Computed values

4H-SiC, nearest-neighbor O_{i}–Sc_{Si} pair, 4H polytype, charge -1, on the Si site with 4 C at 1.88 to 1.89 Å and the C site with 4 Si at 1.89 Å
functional: r2SCAN
net atomic charge from Bader analysis for one C atom 1.5 Å from the center of the defect: -1.35 e
mean Bader charge on 2 C atoms at 2.3 Å from the defect centre: -2.65 e
net atomic charge from Bader analysis for one Si atom 2.5 Å from the center of the defect: 2.85 e
mean Bader charge on 2 Si atoms at 2.8 Å from the defect centre: 2.75 e
mean Bader charge on 2 Si atoms at 2.9 Å from the defect centre: 2.75 e
net atomic charge from Bader analysis for one C atom 2.9 Å from the center of the defect: -2.67 e

Fe (Im-3m), cleavage through a sheet of interstitial H in the (100) plane, 3.22 H per nm² or 1 per 4 primitive cells of the plane, neutral cell, cut between atomic planes 1.39 Å apart
functional: PBEsol
relaxed ΔW_sep per H atom (bulk-to-surface E_seg, negative if embrittling): -0.81 eV
relative shift of the relaxed separation work from the pure-crystal value: -6.7 %

MgZnO2 (Pmc2_1, #26), C_{O}, an ordered alloy, on the 2a site with 2 Mg + 2 Zn neighbours at a mean 1.98 Å, in the growth that favours it most, with chemical potentials relative to the elements of 0 eV for C and -3.28 eV for O
functional: r2SCAN with HSE06 band edges
remark: an unsure finite-size correction; the host itself is unstable; the chemical potentials are unsure; not checked against measurements
defect formation energy at the valence band maximum (q = +6): -2.73 eV

low-k organosilicate glass (SiCOH) with a 1:1 CH3:Si ratio (Si22C22O33H66 supercell), reaction Si-CH3 + CH3OH → Si-OCH3 + CH4 of one molecule with one Si-CH3 bond, at one 1.84 Å bond picked as typical, with the attacked Si bonded to 3 O and 1 C, and the leaving C to 3 H and 1 Si at angles of 110°, 111° and 112° to the bond
functional: rev-vdW-DF2 on r2SCAN+rVV10 geometries
remark: barely checked against measurements; the glass is a bond-switching model; probably about 0.2 eV too low, to judge by coupled cluster on molecules
transition state energy ETS (referenced to the free gas and pristine glass): 1.86 eV
activation energy relative to the molecule's lowest-energy state next to the bond: 1.84 eV

one added water molecule (whole or as two hydroxyls) in amorphous Ga-Zn oxide (Ga:Zn = 1:2), at a site beside a void where it rests at charge 0 as two hydroxyls, with O bonded to Zn at 1.98 Å, Zn at 2.00 Å, Zn at 2.11 Å, and O bonded to Zn at 1.89 Å, Zn at 1.94 Å, Zn at 2.22 Å
functional: HISS
remark: a learned potential made the glass; not checked against measurements, and a related check on crystals missed; one site in one model
E(2 OH) − E(intact molecule): -0.85 eV

BaTiO3 (P4mm, #99), tetragonal perovskite structure, in shear on (010) along [101], other stresses relaxed
functional: PBEsol
remark: the same calculation in r2SCAN missed its lab check; in r2SCAN the structure is unstable, or nearly so, even before it's strained; the structure may change to another form before the highest stress; the functionals may not fail in the same way; earlier instabilities weren't tested
theoretical strength in shear τth (first local maximum of the Cauchy stress): 10.6 GPa

t-ZrO2 (112) slab in vacuum (P42/nmc, 8 cation layers), indexed on a 3.6 × 3.6 × 5.2 Å cell, with 1 NH3 taken up on each face per 37 Å² cell
functional: LDA on r2SCAN+rVV10 geometries
remark: not checked against measurements; the bare film is only metastable; it may have no barrier to the lower form; only metastable
total-energy change on adsorption per NH3 added to the pristine slab (negative if stabilizing): -1.715 eV

single O atom adsorbed on clean InP(110)
functional: PBEsol
remark: the same calculation in r2SCAN+rVV10 missed its lab check on barriers
Ea for hopping along the second-fastest diffusion direction: 1.867 eV

interstitial Mo in amorphous ZrO2, charge +4, Fermi level at mid-gap, mean over cells' lowest sites
functional: DD-PBE0 on r2SCAN geometries
remark: not checked against measurements; a learned potential made the glass
solution energy relative to a free molybdenum atom: -6.54 eV

a-InGaZnO4 (6.9 OH/nm²), band of the In-O stretch of OH bonded to In and Zn (mixed with the Al-O stretch of O bonded to Al, Ga and In; Ga-O stretch of O bonded to Al, Ga and In; 2 modes per cell) at the reacting site after the step O-H* + O-AlMe2* → (O)2AlMe* + CH4 (earlier: AlMe3 monomer binds at O-H and loses Me as CH4), 1.2 nm² cell
functional: rev-vdW-DF2
remark: one small patch, and a learned potential made the glass; the product may have lower forms
average interatomic distance in the bonds that stretch: 2.086 angstrom

glassy WO3, reaction W-O + H2S → W-SH + H-O of one molecule with one W-O bond, at one 1.81 Å bond picked as typical, with the attacked W bonded to 4 O, and the leaving O to 2 W at an angle of 124° to the bond
functional: r2SCAN on r2SCAN+rVV10 geometries
remark: barely checked against measurements; a learned potential made the glass; its cells are open ones, with large voids; probably about 0.2 eV too low, to judge by coupled cluster on molecules; the search is unsure in glasses with a metal; the attacked bond doesn't fully break
transition state energy ETS (referenced to the free gas and pristine glass): 0.95 eV
activation energy relative to the molecule's lowest-energy state next to the bond: 1.22 eV

a-In-Ga-O (cation ratio In:Ga = 1:1), O atom (bonded to 2 In and 1 Ga; 2.55 Å from the defect) at an O vacancy (charge +2; the missing O was bonded to 1 In and 2 Ga; nearest metals In at 2.2 Å, Ga at 2.4 Å, Ga at 2.8 Å, In at 2.9 Å and In at 3.4 Å)
functional: HSE06 on r2SCAN geometries
remark: such values missed their lab check; a learned potential made the glass; includes a lasting rearrangement of the glass
C_Q(¹⁷O): 5.66 MHz